Compound & Symmetry & Functional & Result \\
\hline
Cr3Si-type V$_3$Pt & - & r2SCAN meta-GGA & avg. Bader charge (V) 0.77 e; avg. Bader charge (Pt) -2.31 e \\
rhombohedral Ca$_3$Hf$_3$WN$_8$ & #166 & r2SCAN meta-GGA & avg. Bader charge (Ca) 1.47 e; avg. Bader charge (Hf) 2.40 e; avg. Bader charge (W) 2.58 e; avg. Bader charge (N) -1.77 e \\